First-principles data

B2GP-PLYP-D3(BJ)//ωB97X-D3(BJ) gives the gas-phase dissociative ionization e⁻ + TaCl2(OEt) → TaCl(OEt)⁺ + Cl + 2 e⁻ (remark: not checked against measurements; a ground state's spin is unsure) a thermodynamic energy threshold E$_{thr}$ at 0 K of 11.78 eV.
r2SCAN-D4//ωB97X-D3(BJ) predicts that the gas-phase ion-pair formation e⁻ + OtBu → tBu⁺ + O⁻ + e⁻ (parent molecule: tert-butoxyl radical) (remark: not checked against measurements) has a thermodynamic energy threshold E$_{thr}$ at 0 K of 9.19 eV.
CCSD(T)//ωB97X-D3(BJ) predicts that the gas-phase DI process e⁻ + AlCl3(OH2) → 2e⁻ + AlCl3⁺ + H2O (remark: not checked against measurements) has a thermodynamic energy threshold E$_{thr}$ at 0 K of 12.65 eV.
B2GP-PLYP-D3(BJ)//ωB97X-D3(BJ) gives the gas-phase dissociative ionization e⁻ + MoO2(Me-amd) → MoO2 + Me-amd⁺ (rearranged) + 2 e⁻ (Me-amd: N,N'-dimethylacetamidinato) (remark: not checked against measurements) a thermodynamic energy threshold E$_{thr}$ at 0 K of 13.38 eV.
PBE0-D3(BJ)//ωB97X-D3(BJ) gives O⁻ formation via the gas-phase ion-pair process CoO + e → O⁻ + Co⁺ + e (remark: not checked against measurements) a thermodynamic energy threshold E$_{thr}$ at 0 K of 10.15 eV.
r2SCAN-D4//ωB97X-D3(BJ) predicts that the gas-phase dissociative electron attachment e⁻ + RuEt(CO)2 → Ru(CO)2 + C2H5⁻ (remark: not checked against measurements) has a thermodynamic energy threshold E$_{thr}$ at 0 K of 2.89 eV.
PBE0-D3(BJ)//ωB97X-D3(BJ) gives the gas-phase dissociative electron attachment e⁻ + GeCl2(CO) → GeCl2⁻ + CO (remark: not checked against measurements) a thermodynamic energy threshold E$_{thr}$ at 0 K of -1.32 eV.
r2SCAN-D4//ωB97X-D3(BJ) gives the dissociation of an isolated SiFBr$_{2}$ molecule into SiFBr and Br⁻ upon capture of a free electron (remark: not checked against measurements) a thermodynamic energy threshold E$_{thr}$ at 0 K of -0.90 eV.